compound, symmetry, functional, remark, result
LiPbSbS3, P21/m, r²SCAN + SOC, -, spin-splitting energy ΔE (VB) 0.00 meV; valence-band spin-splitting constant 0.00 eV Å; SOC-induced conduction-band spin splitting 0.00 meV; conduction band spin splitting parameter αc 0.00 eV Å
Ca3LaMg4, P4/mmm, DFT-r2SCAN, -, volume 31.5 Å^3/atom
Cs2Ca2BiAs, "P4mm, tetragonal", r²SCAN + SOC, -, spin-splitting energy ΔE (VB) 0.00 meV; SOC-induced conduction-band spin splitting 0.00 meV; conduction band spin splitting parameter αc 0.14 eV Å
Ca2ZnBiAs, "P21/m, monoclinic", r²SCAN+rVV10, -, nearest-neighbour Zn–As distance 2.34 angstrom; nearest-neighbour Zn–Bi distance 2.69 angstrom; nearest-neighbour Ca–As distance 2.86 angstrom
Y2Si2O7, "P21/m, monoclinic", DFT-r2SCAN, -, electron density-of-states effective mass 0.67 m_0; effective DOS Nc (T = 300 K) 1.4e+19 cm⁻³; energy separation between the two lowest conduction bands 0.75 eV; hole mass 3.3 m_0; hole DOS effective mass 3.0 m_0; effective valence band density of states (300 K) 1.3e+20 cm⁻³
La2NiAg3, "Pmm2, orthorhombic", DFT-r2SCAN, -, interband ε2 at 3 eV 7.4; interband ε2 at 5 eV 4.8
Cs3Sm2TbSe6, "C2/m, monoclinic", r²SCAN+rVV10 shifted to the HSE06 gap, 4f levels left out, photon energy hν at the 1 per micron onset of direct absorption 3.20 eV; computed blueshift of the absorption onset from the bandgap 0.64 eV; photon energy hν at the 10 per micron onset of direct absorption 3.30 eV; direct optical absorption coefficient α at λ = 589 nm 0.00 per μm; η_max of an ideal 0.5 μm thick solar cell (direct transitions only) 2.2 %
Ba2NpN3, "Cmme, orthorhombic", DFT-HSE06, -, computed lowest direct bandgap 0.67 eV